Simulation summary

(010)-oriented Hg2GeO4 surface (Fddd, no. 70), terminated by 2 O, with Hg beneath by r2SCAN meta-GGA => calculated Eg,surf 1.58 eV
(110)-oriented dilithium peroxide surface (C2/m, no. 12), Li-terminated, with O beneath by r2SCAN meta-GGA => calculated Eg,surf 3.28 eV
Mg3Nb2O8 (Cmce), (110) surface, ending in O over half a plane of O and MgNbO by r2SCAN meta-GGA => calculated Eg,surf 4.11 eV
Rb3AuPb4 (Pmmn), (010) surface, ending in half a plane of Rb over Pb by r2SCAN meta-GGA (remark: The ionisation energy lies outside the usual range, so it may be wrong) => calculated Eg,surf 0.54 eV
(001)-oriented barium sulphate surface (Pnma, no. 62), O-terminated, with O and Ba beneath by r2SCAN meta-GGA => calculated Eg,surf 6.28 eV
(001)-oriented PbFCl-type calcium chloride fluoride surface, Cl-terminated, with Ca beneath by r2SCAN meta-GGA => calculated Eg,surf 6.28 eV
(110)-oriented cadmium diarsenide surface (I4122, no. 98), terminated by half a plane of Cd, with 2 As beneath by r2SCAN+rVV10 => calculated Eg,surf 0.62 eV
(101)-oriented lanthanum copper oxysulfide surface (P4/nmm, no. 129), La-terminated, with CuO beneath by r2SCAN meta-GGA => calculated Eg,surf 1.73 eV
(40-1)-oriented Cu2HfTe3 surface (C2/m, no. 12), Te-terminated, with Cu beneath by r2SCAN meta-GGA => calculated Eg,surf 0.21 eV
(101)-oriented BaP4Te2 surface (Pnma, no. 62), terminated by half a plane of Te, with Ba beneath by r2SCAN+rVV10 => calculated Eg,surf 1.30 eV
(001)-oriented orthorhombic antiperovskite Ba3SiO surface, terminated by 2 Ba, with Ba beneath by r2SCAN+rVV10 => calculated Eg,surf 0.31 eV
CsAl(NH2)4 (P4/n), (101) surface, ending in H (out of 3 H) over 2 H (out of NH2), N, N (out of NH2), 2 H (out of 3 H) and H by r2SCAN+rVV10 => calculated Eg,surf 3.62 eV
(100)-oriented CaCo3(P2O7)2 surface (P21/c, no. 14), terminated by O (out of PO), with half a plane of Ca, P (out of PO) and O beneath by r2SCAN+U => calculated Eg,surf 3.43 eV
Ca2InRhO6 (P21/c), (010) surface, ending in O over O by r2SCAN meta-GGA => calculated Eg,surf 0.00 eV
(001)-oriented ferric selenate surface (P21/c, no. 14), O-terminated, with O and 2 O beneath by r2SCAN+U => calculated Eg,surf 2.30 eV
(110)-oriented Rb2WBr6 surface (C2/m, no. 12), RbBr3-terminated, with W beneath by r2SCAN+U+rVV10 => calculated Eg,surf 1.46 eV
(010)-oriented C5H10N7NaO2 surface (P-1, no. 2), H-terminated, with O beneath by r2SCAN+rVV10 => calculated Eg,surf 5.20 eV
(102)-oriented β-molybdic oxide surface (P21/c, no. 14), O-terminated, with MoO beneath by r2SCAN meta-GGA => calculated Eg,surf 2.02 eV
(101)-oriented barium manganese arsenide surface (I4/mmm, no. 139), As-terminated, with Mn beneath by r2SCAN meta-GGA => calculated Eg,surf 0.59 eV
NiRuF6 (R-3), (0001) surface, ending in half a plane of Ni over 3 F by r2SCAN+U => calculated Eg,surf 0.29 eV
zinc-blende InP (F-43m), (110) surface, ending in InP over InP by r2SCAN+rVV10 => calculated Eg,surf 1.06 eV
(100)-oriented Sr2ScO3F surface (P4/nmm, no. 129), Sr2ScO3F-terminated, with Sr2ScO3F beneath by r2SCAN meta-GGA => calculated Eg,surf 3.43 eV
(10-1)-oriented CuSnF6 surface (P-1, no. 2), terminated by half a plane of F, with 2 F, CuSn, 2 F and 2 F beneath by r2SCAN meta-GGA => calculated Eg,surf 0.49 eV
(101)-oriented EuCuTeF surface (P4/nmm, no. 129), Te-terminated, with CuF beneath by r2SCAN meta-GGA => calculated Eg,surf 0.88 eV